r2SCAN+rVV10 run on O-precovered Ru(0001) (0.25 ML, hcp sites, 2×2), B atom (bonded to 4 H and B, and to Ru of the surface) of intact adsorbed B2H6, coverage 0.99 per nm² (remark: at best metastable, as a reacted form is lower) finished: min. B-H bond distance = 1.18 Å, maximum bond distance r_max(B–H) = 1.33 Å, B–B bond length = 1.74 Å, length of the B-Ru bond to the substrate = 2.60 Å, height above the topmost non-hydrogen atom of the adsorbate-free surface = 1.4 Å
r2SCAN+rVV10 run on clean Ge(100)-p(2×2) surface with asymmetric dimers, B atom (in B2H6; bonded to 4 H) of reacted B2H6 (rearranged), coverage 0.78 per nm² (remark: other products may be lower) finished: min. B-H bond distance = 1.19 Å, maximum bond distance r_max(B–H) = 1.32 Å, height above the topmost non-hydrogen atom of the adsorbate-free surface = 1.9 Å
r2SCAN+rVV10 run on bare Co(0001), B atom (in B2H5; bonded to 3 H and B, and to 3 Co of the surface; one of 2 alike) of reacted B2H6 (split into B2H5 (on Co) and H (on Co)), coverage 1.19 per nm² (remark: other products may be lower) finished: min. B-H bond distance = 1.21 Å, maximum bond distance r_max(B–H) = 1.36 Å, B–B bond length = 1.84 Å, smallest r(B–Co) to a substrate atom = 2.10 Å, longest adsorbate–surface B–Co bond = 2.47 Å, height above the topmost non-hydrogen atom of the adsorbate-free surface = 1.7 Å
r2SCAN+rVV10 run on clean C54 TiSi2(001) surface, B atom (bonded to 4 H and B, and to Ti of the surface) of intact adsorbed B2H6, coverage 0.64 per nm² (remark: the thin slab distorts; the surface is metastable, as it has a lower form; at best metastable, as a reacted form is lower) finished: min. B-H bond distance = 1.21 Å, maximum bond distance r_max(B–H) = 1.33 Å, B–B bond length = 1.74 Å, length of the B-Ti bond to the substrate = 2.37 Å, height above the topmost non-hydrogen atom of the adsorbate-free surface = 2.3 Å
r2SCAN+rVV10 run on bare RuAl(110), B atom (bonded to 3 H, and to 2 Ru and Al of the surface) of intact adsorbed BH3, coverage 1.00 per nm² (remark: partly dissociated, with a bond stretched by over 18%) finished: min. B-H bond distance = 1.20 Å, maximum bond distance r_max(B–H) = 1.42 Å, smallest r(B–Ru) to a substrate atom = 2.15 Å, longest adsorbate–surface B–Ru bond = 2.16 Å, length of the B-Al bond to the substrate = 2.42 Å, height above the topmost non-hydrogen atom of the adsorbate-free surface = 1.6 Å
r2SCAN+rVV10 run on bare monoclinic HfO2(-111), B atom (in B2H6; bonded to 4 H, and to Hf of the surface) of reacted B2H6 (rearranged), coverage 0.76 per nm² (remark: other products may be lower) finished: min. B-H bond distance = 1.19 Å, maximum bond distance r_max(B–H) = 1.28 Å, length of the B-Hf bond to the substrate = 2.67 Å, height above the topmost non-hydrogen atom of the adsorbate-free surface = 1.3 Å